First-principles data

## NaLiTaNbO6 (space group C2), -1.5% uniaxial strain along [001], other dimensions held
HSE06@PBE results
theoretical lowest direct bandgap: 5.933 eV

## W3MoSe4Te4 (space group P3m1)
LDA results
theoretical lowest direct bandgap: 0.652 eV

## PtZrS4, sheet
LDA results
electron affinity (EA): 5.1 eV

## rhombohedral Na2Ba6BiAsO12 (space group R-3, #148)
PBE0@PBE results
theoretical band gap: 4.5 eV

## trigonal InGa3Se4 (space group P3m1, #156), +2% biaxial strain in the (0001) plane, other dimensions held
PBE+D3(BJ) results
⟨dNN⟩: 2.535 angstrom
smallest first-neighbour distance of gallium: 2.462 angstrom
longest Ga–neighbour distance in the first coordination sphere: 2.623 angstrom

## tetragonal NaLaMo2O8 (space group I-4, #82), at 4 GPa
HSE06@PBE results
theoretical band gap: 5.3 eV

## trigonal Ge2VSbTe5 (space group P3m1, #156), +1.6% biaxial strain in the (0001) plane
LDA results
density of states within about 0.2 eV of the Fermi energy: 0.448 states/eV per atom
spin polarization P close to the Fermi level: 90.67 %
largest local spin magnetic moment μ_spin: 1.989 Bohr magnetons

## trigonal Te (space group P3221), +0.5% uniaxial strain along [1-100]
PBEsol+D3(BJ) results
theoretical band gap: 0.0 eV
lab value: unstrained Te (P3121): band gap = 0.34 eV (crystalline Te)